First-principles data

Crystal, Symmetry, Case, Functional, Result
V5O6, "P-1, no. 2", element: Li, r²SCAN, theoretical energy gap Eg of the lithium-filled host 0.00 eV
W20AlSi9, I422, -, r²SCAN, formation energy from the elements -0.1 eV/atom
Hf2MoMn3, P63/mmc, "u: 6.6, double counting: fixed, kelvin: 600", "PBEsol+DMFT at 600 K with U = 6.6 eV and a fixed double counting, paramagnetic", DMFT gap in the paramagnetic phase 0.0 eV; correlation-induced mass enhancement calculated with DMFT 2.50; Sommerfeld constant per formula unit calculated within DMFT 57.8 mJ/(mol K²); largest persistent on-site moment along one axis in the paramagnetic DMFT solution 1.40 μB; largest DMFT instantaneous on-site magnetic moment (z component) 2.49 μB
Ga4Fe2Zn3Te12, "I-42m, no. 121", -, r2SCAN+rVV10, bulk modulus B0 37 GPa